Computed values

We ran HSE06 on C on N's site next to interstitial H in wurtzite AlN (P63mc) (charge -1, spin 1/2, about Cs symmetry, nucleus: Al with 3 N at 1.90 to 1.91 Å and 1 C at 1.91 Å, 2.31 Å from the atom with the most spin, mean of 2 alike) (remark: this charge is never the stable one; the isotropic part lacks core polarization) and found that its ²⁷Al isotropic hyperfine coupling constant is 21.8 MHz and its ²⁷Al dipolar hyperfine coupling b (A∥ = a_iso + 2b) is 2.54 MHz.

We ran DD-PBE0 on HSE06 geometries on C on Al's site next to N on O's site in α-Al2O3 (R-3c) (charge -1, spin 1/2, about C1 symmetry, nucleus: Al with 6 O at 1.75 to 2.13 Å, 3.12 Å from the atom with the most spin) (remark: this charge is never the stable one; the isotropic part lacks core polarization) and found that its ²⁷Al isotropic hyperfine coupling constant is 17.1 MHz and its ²⁷Al dipolar hyperfine coupling b (A∥ = a_iso + 2b) is 1.39 MHz.